First-principles data

(010) Al4GaP4As surface (Cm), d_slab = 7.8 Å / PBEsol+D3 / electron affinity χ: 4.35 eV
(11-20) ordered Ba0.5Ca0.5S surface (P63/mmc), d_slab = 6.2 Å / r2SCAN / electron affinity χ: 1.60 eV
plumboselite (Pb3SeO5) (Cmc21), sheet, 1 layer / r2SCAN+rVV10 / electron affinity χ: 2.18 eV
(010) Bi3AsS3 surface (P21/m), d_slab = 6.2 Å / HSE06 / electron affinity χ: 4.49 eV
(100) SnAg2Te3 surface (Cmc21), d_slab = 20.2 Å / HISS / electron affinity χ: 4.25 eV
(11-20) AlCdSbSe surface (R3m), d_slab = 19.5 Å / r2SCAN / electron affinity χ: 4.05 eV
(100) LaMgNO surface (Pca21), d_slab = 14.2 Å / HSE06 / electron affinity χ: 1.44 eV
KHI2 (I4/mcm), (100) surface, 3.9 Å film / r2SCAN / electron affinity χ: 1.91 eV
(001) Ag2Ba2S2Se surface (C2/m), d_slab = 17.8 Å / r2SCAN+SOC / electron affinity χ: 2.93 eV
InCdSbSe, film with its surfaces parallel to the (11-20) planes, approximately 9 Å thick, indexed in the ordered unit cell, with P on the outermost Sb sites / r2SCAN / electron affinity χ: 4.16 eV
(100) LiCl2 surface (P-1), d_slab = 10.5 Å / SG4 / electron affinity χ: 4.16 eV
YInO3 (Pnma), (001) surface, 5.5 Å film / SG4 / electron affinity χ: 3.68 eV